Calculated properties

Calculations on a polar o-phase (Pca21) ZrO₂ (011) film with 8 layers of metal ions and vacuum on both sides (polar c axis, 1 NH substituting for O per face in a 38 Å² surface cell) with LDA on r2SCAN+rVV10 geometries (remark: not checked against measurements; includes the effect of the field from its faces' net charge; the bare film is only metastable; it may have no barrier to the lower form; only metastable) yield a reaction energy ΔE per replacement of O with NH on the pristine film, consuming NH₃ and releasing H₂O (negative if favourable) of 0.991 eV.